magnesium acetylide (P4_2/mnm, No. 136), rhenium atom occupying a magnesium lattice site, 1 in 16 | PBEsol+SOC | net μ_spin per cell: 0.980 Bohr magnetons | largest on-site spin moment: 0.667 Bohr magnetons | highest atom-resolved orbital moment m_L in absolute value: 0.160 Bohr magnetons
Mg2Cd4ZnSe7 (R3m, No. 160), neutral cadmium-site vacancy (site 3 of 4), 42-atom cell | MS0 (remark: doubtful: the moment doesn't fit the electron count, so bands are partly filled on this k-mesh) | net μ_spin per cell: 1.751 Bohr magnetons | largest on-site spin moment: 0.367 Bohr magnetons
WMoS2Te2 (R3m, No. 160), antimony atom occupying a molybdenum lattice site, 1 in 4 | DFT (r2SCAN) (remark: doubtful: the moment doesn't fit the electron count, so bands are partly filled on this k-mesh) | net μ_spin per cell: 0.778 Bohr magnetons | largest on-site spin moment: 0.088 Bohr magnetons
Ba3UAgS6 (R-3c, No. 167), zinc atom occupying a silver lattice site, 1 in 4 | DFT-PBEsol | net μ_spin per cell: 5 Bohr magnetons | largest on-site spin moment: 1.285 Bohr magnetons
Cs2NaCoF6 (R-3m, No. 166), magnesium atom occupying a sodium lattice site, 1 in 4 | DFT (r2SCAN) | net μ_spin per cell: 15 Bohr magnetons | largest on-site spin moment: 3.176 Bohr magnetons
NiBiF5 (C2/c, No. 15), lead atom occupying a bismuth lattice site, 1 in 4 | DFT (r2SCAN) (remark: not the ground state) | net μ_spin per cell: 7 Bohr magnetons | largest on-site spin moment: 1.704 Bohr magnetons
gallium antimonide, neutral hydrogen interstitial defect, 32-atom cell | DFT (r2SCAN) (remark: doubtful) | net μ_spin per cell: 0.004 Bohr magnetons | largest on-site spin moment: 0.001 Bohr magnetons
In3NPAs (Cm, No. 8), neutral interstitial arsenic, 36-atom cell | DFT (LDA) (remark: doubtful: the moment doesn't fit the electron count, so bands are partly filled on this k-mesh) | net μ_spin per cell: 0.886 Bohr magnetons | largest on-site spin moment: 0.395 Bohr magnetons
Ga5N3P2 (R3m, No. 160), europium atom occupying a gallium lattice site (site 3 of 5), 1 in 15 | hybrid DFT (HSE06) | net μ_spin per cell: 6.07 Bohr magnetons | largest on-site spin moment: 6.256 Bohr magnetons
Fr3LuF6 (I4/m, No. 87), neutral interstitial lutetium, 30-atom cell | DFT-PBEsol (remark: doubtful) | net μ_spin per cell: 0.336 Bohr magnetons | largest on-site spin moment: 0.012 Bohr magnetons
copper(I) tetracyanoborate (P-43m, No. 215), chlorine atom occupying a carbon lattice site, 1 in 16 | SCAN+rVV10 | net μ_spin per cell: 1 Bohr magnetons | largest on-site spin moment: 0.556 Bohr magnetons
Zn4SSe3 (P-4m2, No. 115), copper atom occupying a zinc lattice site (next to 4 Se), 1 in 16 | r2SCAN+rVV10 (remark: doubtful) | net μ_spin per cell: 0.333 Bohr magnetons | largest on-site spin moment: 0.122 Bohr magnetons
KBaCoH6 (F-43m, No. 216), neutral interstitial hydrogen, 36-atom cell | DFT (LDA) (remark: doubtful: the moment doesn't fit the electron count, so bands are partly filled on this k-mesh) | net μ_spin per cell: 0.525 Bohr magnetons | largest on-site spin moment: 0.246 Bohr magnetons
La2CN3Cl (Cmmm, No. 65), neutral lanthanum-site vacancy (6-fold site), 28-atom cell | r2SCAN+rVV10 | net μ_spin per cell: 1 Bohr magnetons | largest on-site spin moment: 0.191 Bohr magnetons
geikielite (magnesium titanate) (R-3, No. 148), iridium atom occupying a magnesium lattice site, 1 in 8 | rSCAN | net μ_spin per cell: 1 Bohr magnetons | largest on-site spin moment: 0.230 Bohr magnetons
davemaoite (calcium metasilicate) (Pm-3m, No. 221), yttrium atom occupying a calcium lattice site, 25% Y | r2SCAN+D3(BJ)-ATM (remark: doubtful) | net μ_spin per cell: 0.219 Bohr magnetons | largest on-site spin moment: 0.069 Bohr magnetons
Ir2Pt (Cmcm), Co substituting for Pt, 1 in 12 | r2SCAN+rVV10 (remark: doubtful) | net μ_spin per cell: 3.182 Bohr magnetons
Be2H3BO5 (P1), neutral H vacancy (site 1 of 3), 33-atom cell | r2SCAN+D3(BJ) | net μ_spin per cell: 1 Bohr magnetons
actinium oxychloride (P4/nmm, No. 129), neutral actinium-site vacancy, 24-atom cell | r2SCAN-L | net μ_spin per cell: 3 Bohr magnetons | largest on-site spin moment: 0.500 Bohr magnetons
Ba4N2FBr (R-3m, No. 166), oxygen atom occupying a nitrogen lattice site, 1 in 8 | r2SCAN+rVV10 (remark: doubtful) | net μ_spin per cell: 0.332 Bohr magnetons | largest on-site spin moment: 0.010 Bohr magnetons
Pb2Bi2S3Po2 (P-3m1, No. 164), neutral interstitial polonium, 36-atom cell | hybrid DFT (HSE06) (remark: doubtful) | net μ_spin per cell: 0.500 Bohr magnetons | largest on-site spin moment: 0.112 Bohr magnetons
double perovskite strontium aluminum tantalate, tin atom occupying a tantalum lattice site, 1 in 4 | vdW-DF-cx (remark: doubtful) | net μ_spin per cell: 0.001 Bohr magnetons | largest on-site spin moment: 0.000 Bohr magnetons
CaMgGe (P4/nmm), Sb substituting for Ge, 1 in 8 | r2SCAN+D3(BJ) (remark: doubtful: the moment doesn't fit the electron count, so bands are partly filled on this k-mesh) | net μ_spin per cell: 0.811 Bohr magnetons | largest on-site spin moment: 0.041 Bohr magnetons
Sr4TiCoO8 (Cmmm, No. 65), arsenic atom occupying an oxygen lattice site (next to 1 Co), 1 in 16 | SOGGA (remark: doubtful: the moment doesn't fit the electron count, so bands are partly filled on this k-mesh) | net μ_spin per cell: 0.663 Bohr magnetons | largest on-site spin moment: 1.288 Bohr magnetons